First-principles data

## orthorhombic CaCrO$_{3}$ (Pnma)
DFT-PBE results
atomic volume: 10.6 Å³ per atom